Computed values

At the r2SCAN level, Tl3VS4 [I-43m] shows a formation energy of -0.8 eV/atom. At the HSE06 level, K2BeO2 [I4/mmm] shows a formation energy of -1.8 eV/atom. At the HSE06 level, ordered La3GeSe1.5S0.5 [C2] shows a formation energy of -1.9 eV/atom. At the r2SCAN+D3(BJ) level, K2ZnO2 [I4/mmm] (remark: doubtful: it includes the strain energy of another functional's geometry) shows a formation energy of -1.5 eV/atom. At the MACE-MPA-0 (machine-learned potential) level, Zr2OS [P63/mmc] shows a formation energy of -1.9 eV/atom. At the SevenNet-0 (machine-learned potential) level, Sr2Ag2Se3 [C2/m] shows a formation energy of -1.2 eV/atom. According to SevenNet-0 (machine-learned potential), CoSbTe [P213] has a formation energy of -0.2 eV/atom. At the r2SCAN level, NbPt2 [I4/mmm] shows a formation energy of -0.8 eV/atom. At the optB88-vdW level, Ta2NbAsP2 [Amm2] (remark: doubtful: it includes the strain energy of another functional's geometry) shows a formation energy of -0.8 eV/atom. According to PET-OMat-S (machine-learned potential), hexagonal V2N has a formation energy of -1.0 eV/atom. In experiments on it, the formation enthalpy is -264.5 kJ/mol, or -0.9138 eV/atom (298 K). At the RPA@r2SCAN level, TaNi2Cu [Pmmm] shows a formation energy of -0.1 eV/atom. At the r2SCAN level, ScCo2Sn [Fm-3m] shows a formation energy of -0.4 eV/atom. According to PBEsol, Ni5Ge [C2/m] has a formation energy of -0.2 eV/atom. According to r2SCAN, TaNbCSe2 [C2/m] (remark: doubtful: it includes the strain energy of another functional's geometry) has a formation energy of -0.9 eV/atom. According to PBEsol, Ge5Si [P21] has a formation energy of 0.1 eV/atom. At the LDA level, CdTlSbTe [R3m] shows a formation energy of -0.1 eV/atom. At the LDA level, Li2Ba2ZrSe4S [Cm] (remark: doubtful: it includes the strain energy of another functional's geometry) shows a formation energy of -1.7 eV/atom. According to r2SCAN+SOC, Pd3Sn [Pmmn] (remark: doubtful: it includes the strain energy of another functional's geometry) has a formation energy of -0.5 eV/atom. According to r2SCAN, MoVN2 [P-6] has a formation energy of -0.9 eV/atom. At the PBEsol level, TiNi2Si2 [P4/mbm] shows a formation energy of -0.6 eV/atom. At the SOGGA11 level, ordered Mg0.5Hg0.5Se [P3m1] shows a formation energy of -0.7 eV/atom. At the MACE-MPA-0 (machine-learned potential) level, BaPtGaSn2 [Imm2] shows a formation energy of -0.7 eV/atom. According to AM05, NbRu4Zn2Ge [P4/mmm] has a formation energy of -0.2 eV/atom. At the PET-OMat-S (machine-learned potential) level, Sr2Pd2Au2Si3Ge [C2] shows a formation energy of -0.6 eV/atom.